Calculations on neutral Ni_i in Al9 Ba1 Fe1 Ni1 (P-6m2) (24-atom cell) with r2SCAN meta-GGA yield a density of states within about 0.4 eV of the Fermi level of 0.267 states/eV per atom.
Calculations on the (0001) β-tin nitride surface (3.4 Å film) with r2SCAN meta-GGA yield an electron affinity of 4.75 eV.
Calculations on Fe_Ni (site 5 of 5) in Ni5 Pt3 Si8 (Pm) (1 in 10) with MACE-MPA-0 (machine-learned potential) yield a substitution energy of -0.01 eV.
With DFT (PBE), we obtain for Si1 Sn3 (P-4m2) a density of states within about 0.4 eV of the Fermi level of 0.436 states/eV per atom.
Calculations on Pt5 S5 Se3 Te2 (Cm) with PBE+D3(BJ) yield an energy of formation of -0.38 eV per atom.
Calculations on a two-dimensional (2D) nanosheet of hafnium diselenide with DFT (PBEsol) yield an ionization potential of 5.46 eV.
Calculations on the (110) surface of MnFe2Co (P4mm) (3.9 Å film) with DFT (PBEsol) yield a density of states within about 0.2 eV of the Fermi level of 1.220 states/eV per atom, a spin polarisation near the Fermi level of -39.72 % and a largest spin moment on one atom of 3.369 μB.
Calculations on a neutral Co-on-Ti antisite in C15 TiCo2 (Fd-3m) (24-atom cell) with r2SCAN meta-GGA yield a mean outward shift of the defect site's first shell of neighbours of -0.045 Å and a largest shift of a host atom of 0.176 Å.
With DFT (PBEsol), we obtain for the (11-20) surface of Sr2OS (R-3m) (5.9 Å film) a mean distance to the nearest neighbour of 2.561 Å, a distance between the film's outermost nuclei of 4.494 Å and a shortest distance between two atoms of 2.374 Å.
With r2SCAN meta-GGA, we obtain for C2 Li3 Na1 O6 (C2/m) (remark: doubtful: it includes the strain energy of another functional's geometry) an energy of mixing from Na2CO3 and Li2CO3 in the C2/m structure of 43.21 meV/atom.
Calculations on the (111) surface of L12 MnNi3 (Pm-3m) (8.2 Å film) with RPBE yield a net moment of 1.35 μB per atom.
Calculations on ZrTi2NbB8 (Cmmm) with PET-OMat-S (machine-learned potential) yield a transverse speed of sound in a polycrystal of 6.424 km/s and an elastic Debye temperature of 1002 K.
With AM05, we obtain for the (100) germanium arsenide surface (I4mm) (13.1 Å film) (remark: doubtful: it includes the strain energy of another functional's geometry) a surface energy of 0.65 J/m².
Calculations on the (10-10) surface of hcp Ir (P63/mmc) (9.4 Å film) with r2SCAN meta-GGA yield a mean distance to the nearest neighbour of 2.664 Å, a distance between the film's outermost nuclei of 7.587 Å and a shortest distance between two atoms of 2.645 Å.
With r2SCAN+SOC, we obtain for neutral Hf_Ta (site 1 of 2) in C5 Hf2 Nb1 Ta2 (Cm) (30-atom cell) a density of states within about 0.4 eV of the Fermi level of 0.253 states/eV per atom.
With DFT (PBE), we obtain for α-tungsten carbide a lattice constant a of 2.920 Å, a lattice constant c of 2.846 Å, a density of 15.47 g/cm³, a mean distance to the nearest neighbour of 2.206 Å and a shortest distance between two atoms of 2.206 Å. Experiment gives it a = 2.906, c = 2.837 Å (simple hexagonal, 298 K) and a density of 15.8 g/cm³ (297 K, approximate).
Calculations on a neutral Sn interstitial in K5SnAs3 (P21/c) (36-atom cell, from the pure elements) with r2SCAN meta-GGA yield a defect formation energy of 1.33 eV.
Calculations on the (0001) layered hexagonal aluminum nitride surface (8.4 Å film) with DFT (PBE) yield a surface energy of 0.78 J/m².
Calculations on the (010) silver copper sulfide surface (Cmcm) (10.1 Å film) with DFT (PBEsol) yield an electron affinity of 4.56 eV.
With DFT (PBE), we obtain for the (10-11) Hf1 Se10 Zr4 surface (R-3m) (8.5 Å film) (remark: doubtful: it includes the strain energy of another functional's geometry) a surface energy of -0.06 J/m².
Calculations on NiAs-type nickel(II) telluride with PET-OMat-S (machine-learned potential) yield an energy of formation of -0.19 eV per atom. When it is measured, the formation enthalpy is -37.6 kJ/mol (NiAs type, 298 K).
With DFT (PBE), we obtain for neutral V_Co (14-fold site) in Co1 Fe1 (C2/m) (24-atom cell, Co-rich) a defect formation energy of 1.67 eV.
Calculations on neutral V_Pb (site 3 of 3) in Pb5 S3 Se2 (C2/m) (30-atom cell, from the pure elements) with SCAN (remark: doubtful: it includes the strain energy of another functional's geometry) yield a defect formation energy of 2.50 eV.
With r2SCAN meta-GGA, we obtain for Ge_Ga in Ga2 Ir1 Li1 (Fm-3m) (1 in 16) a density of states within about 0.4 eV of the Fermi level of 0.365 states/eV per atom.
With DFT (PBE), we obtain for a slab cut parallel to the (11-20) plane of Au1 Pd1 (about 7 Å thick ({110} on the underlying cubic axes), with Pt for the outermost Pd) (remark: doubtful) a density of states within about 0.2 eV of the Fermi level of 0.960 states/eV per atom.
Calculations on neutral V_W (site 1 of 2) in γ-tungsten trioxide (32-atom cell) with HSE06 hybrid DFT (remark: doubtful) yield a calculated widest gap near the Fermi level of 1.569 eV. Experiment gives undoped WO3 (P21/c) a band gap of 2.6 eV.
With DFT (PBEsol), we obtain for Ge substituting for P in KH2PO3Te (Cm) (1 in 4) a net spin moment of the cell of 1 μB and a largest spin moment on one atom of 0.137 μB.
Calculations on Al4 Ga1 In1 P6 (P3m1) with HSE06@PBE yield a calculated band gap of 1.84 eV.
With DFT (PBE), we obtain for the (11-20) surface of TaNbMo3 (R3m) (4.5 Å film) a work function of 4.42 eV.
Calculations on a slab cut parallel to the (001) plane of titanium dioxide (about 9 Å thick, with Se for the outermost O) with TPSS yield a calculated band gap of 1.74 eV.
With DFT (PBE), we obtain for vanadium at the germanium position in Ge1 Hf1 N4 Sn2 (Cm) (1 in 4) a net spin moment of the cell of 1 μB and a largest spin moment on one atom of 0.570 μB.
Calculations on the (100) zirconium titanate surface (I-4m2) (7.8 Å film) with DFT (PBEsol) yield an ionization potential of 6.87 eV.